DFT results

1. Cr4AgCdSe8 (space group F-43m): PBEsol elastic constant C44 19.16 GPa, largest spin moment on one atom 2.838 μB, Poisson's ratio (Hill average) 0.396, longitudinal speed of sound in a polycrystal 4.109 km/s, transverse speed of sound in a polycrystal 1.707 km/s, elastic Debye temperature 207.7 K
2. Ta₂Ga (space group I4/mmm), in the unit cell of Ta₂Cd: PET-OMat-S (machine-learned potential) elastic constant C44 72.57 GPa, Poisson's ratio (Hill average) 0.276, longitudinal speed of sound in a polycrystal 3.819 km/s, transverse speed of sound in a polycrystal 2.125 km/s, elastic Debye temperature 263.6 K
3. In2Ga3As3Sb2 (space group R3m): PET-OMAD-S (machine-learned potential) elastic constant C44 20.47 GPa, Poisson's ratio (Hill average) 0.296, Vickers hardness (empirical estimate) 3.652 GPa, longitudinal speed of sound in a polycrystal 3.885 km/s, transverse speed of sound in a polycrystal 2.092 km/s, elastic Debye temperature 231.1 K
4. Hf₃Ru₃GeSi₂ (space group P-62m): SevenNet-0 (machine-learned potential) elastic constant C44 53.79 GPa, Poisson's ratio (Hill average) 0.394, longitudinal speed of sound in a polycrystal 4.702 km/s, transverse speed of sound in a polycrystal 1.964 km/s, elastic Debye temperature 261.9 K
5. Ag₅Cu₃ (space group I4mm): EAM (force field) elastic constant C44 57.21 GPa, Poisson's ratio (Hill average) 0.357, longitudinal speed of sound in a polycrystal 4.274 km/s, transverse speed of sound in a polycrystal 2.014 km/s, elastic Debye temperature 272.9 K
6. YLuSb (space group P4/nmm), in the unit cell of YScSb: PET-MAD-S 1.6 (machine-learned potential) elastic constant C44 37.55 GPa, Poisson's ratio (Hill average) 0.291, longitudinal speed of sound in a polycrystal 3.863 km/s, transverse speed of sound in a polycrystal 2.098 km/s, elastic Debye temperature 236.3 K
7. Hf3Te2Se (space group R32): r²SCAN elastic constant C44 109.0 GPa, Poisson's ratio (Hill average) 0.261, longitudinal speed of sound in a polycrystal 4.323 km/s, transverse speed of sound in a polycrystal 2.458 km/s, elastic Debye temperature 289.9 K
8. BaRhPO6 (space group P-31c): MACE-MPA-0 (machine-learned potential) elastic constant C44 28.67 GPa, Poisson's ratio (Hill average) 0.335, longitudinal speed of sound in a polycrystal 5.836 km/s, transverse speed of sound in a polycrystal 2.907 km/s, elastic Debye temperature 401.1 K
9. BaVO2H (space group P4/mmm): MACE-MPA-0 (machine-learned potential) elastic constant C44 53.94 GPa, Poisson's ratio (Hill average) 0.275, longitudinal speed of sound in a polycrystal 5.456 km/s, transverse speed of sound in a polycrystal 3.039 km/s, elastic Debye temperature 426.0 K
10. Cr₄AgHgSe₈ (space group F-43m): r²SCAN elastic constant C44 21.97 GPa, largest spin moment on one atom 3.054 μB, Poisson's ratio (Hill average) 0.379, longitudinal speed of sound in a polycrystal 3.973 km/s, transverse speed of sound in a polycrystal 1.754 km/s, elastic Debye temperature 209.7 K
11. Co7Ni (space group Fm-3m): BEEF-vdW elastic constant C44 142.7 GPa, largest spin moment on one atom 1.691 μB, Poisson's ratio (Hill average) 0.310, longitudinal speed of sound in a polycrystal 6.004 km/s, transverse speed of sound in a polycrystal 3.153 km/s, elastic Debye temperature 471.9 K
12. Mg₄Pd₃Cd (space group R-3m): PET-OMat-S (machine-learned potential) elastic constant C44 22.36 GPa, Poisson's ratio (Hill average) 0.359, longitudinal speed of sound in a polycrystal 4.181 km/s, transverse speed of sound in a polycrystal 1.962 km/s, elastic Debye temperature 254.3 K
13. RhPd₈ (space group I4/mmm): PET-OMAD-S (machine-learned potential) elastic constant C44 75.66 GPa, Poisson's ratio (Hill average) 0.393, longitudinal speed of sound in a polycrystal 4.728 km/s, transverse speed of sound in a polycrystal 1.989 km/s, elastic Debye temperature 275.1 K
14. EuLi₄P₃ (space group P4/mmm): SevenNet-0 (machine-learned potential) elastic constant C44 31.41 GPa, Poisson's ratio (Hill average) 0.227, longitudinal speed of sound in a polycrystal 5.088 km/s, transverse speed of sound in a polycrystal 3.025 km/s, elastic Debye temperature 384.9 K
15. LaMoO₄ (space group I4₁/amd): MACE-MPA-0 (machine-learned potential) elastic constant C44 17.53 GPa, Poisson's ratio (Hill average) 0.407, longitudinal speed of sound in a polycrystal 5.010 km/s, transverse speed of sound in a polycrystal 1.985 km/s, elastic Debye temperature 261.2 K
16. CeNiPb (space group P63/mmc): r²SCAN elastic constant C44 42.75 GPa, Poisson's ratio (Hill average) 0.429